First-principles data

* LaPd2Ge2 (I4/mmm): r²SCAN+SOC density of states within about 0.2 eV of the Fermi energy 0.507 states/eV per atom
* GaAl3As4 (P-4m2): PBEsol (remark: doubtful) average electron effective mass 0.32 m0